First-principles data

Calculations on CsTlO₂ (Pbca) with r2SCAN meta-GGA yield a formation energy of -1.07 eV per atom.
With r2SCAN meta-GGA, we obtain for YBi₂O₄I (P4/mmm) a formation energy of -2.09 eV per atom.
With HSE06 hybrid DFT, we obtain for LiBa₂AgBi₂ (P6̄m2) a formation energy of -0.90 eV per atom.
With r2SCAN meta-GGA, we obtain for LuAsTe (P4/nmm) a formation energy of -1.18 eV per atom.
Calculations on LuY3O6 (R-3) with r2SCAN meta-GGA yield a formation energy of -3.85 eV per atom.
With r2SCAN meta-GGA, we obtain for Co6P (P4/mmm) a formation energy of -0.04 eV per atom.
Calculations on SnI₂F₂ (R3) with r2SCAN+rVV10 yield a formation energy of -1.55 eV per atom.
With r2SCAN meta-GGA, we obtain for KCuH₂ (C2/c) a formation energy of -0.20 eV per atom.